Simulation summary

Calculations on Y_Hf in monoclinic HfO₂ (charge +1, spin 1, about C1 symmetry, nucleus: Hf with 7 O at 2.04 to 2.18 Å, 3.82 Å from the atom with the most spin) with PBEsol on HSE06 geometries (remark: a lower, rearranged state exists; the isotropic part lacks core polarization) yield a ¹⁷⁷Hf Fermi contact hyperfine interaction of -9.51 MHz and a ¹⁷⁷Hf dipolar HFC A_dip (A∥ = A_iso + 2A_dip) of 0.18 MHz.